Simulation summary

KCa4AsO3 [P-6m2, #187], under biaxial strain of -3% in the (10-10) plane | DFT (PBE) | average electron effective mass 0.40 m0
LaBiAl2O6 [R32, #155] | DFT (PBE) | average electron effective mass 0.33 m0
rhombohedral CsGeBr3 [R3m, #160], in the unit cell of CsGeCl3 | PBE+D3 (remark: doubtful: the gap is so narrow that the bands may be inverted) | average electron effective mass 0.06 m0
Pb2ZrTiO6 [Amm2] | PW91 (remark: doubtful) | average electron effective mass 1.10 m0